Simulation summary

crystal, case, method, remark, result
"amorphous mixed oxide of indium, gallium and zinc in the atomic proportions 4:1:1", metal atom (of those within 4 Å) whose 1s level changes most at an O vacancy (charge +2), HSE06 on r2SCAN geometries, "such values missed their lab check, which had only other elements; a learned potential made the glass; most sites include a lasting rearrangement of the glass", "mean magnitude of the ¹¹⁵In quadrupolar coupling constant C_Q over 13 sites where that atom is In 246 MHz; min. absolute ¹¹⁵In QCC (C_Q, 13 In sites) 99 MHz; largest absolute ¹¹⁵In quadrupole coupling constant C_Q among 13 sites where the atom is In 413 MHz; 1σ scatter of absolute ¹¹⁵In C_Q values over 13 sites occupied by In 90 MHz"
amorphous InGaZnO4 cooled from the melt at 3 K/ps, metal with a share of the trapped electrons at an O vacancy (charge 0), LAK on r2SCAN geometries, "such values missed their lab check, which had only other elements; a learned potential made the glass; some sites may ionize in a larger cell; some sites include a lasting rearrangement of the glass", "mean magnitude of the ¹¹⁵In quadrupolar coupling constant C_Q over 18 sites where that atom is In 265 MHz; min. absolute ¹¹⁵In QCC (C_Q, 18 In sites) 74 MHz; largest absolute ¹¹⁵In quadrupole coupling constant C_Q among 18 sites where the atom is In 482 MHz; 1σ scatter of absolute ¹¹⁵In C_Q values over 18 sites occupied by In 119 MHz; mean abs(C_Q) of ¹¹⁵In bonded to 4 O (8 sites) 273 MHz; mean abs(C_Q) of ¹¹⁵In bonded to 5 O (8 sites) 212 MHz"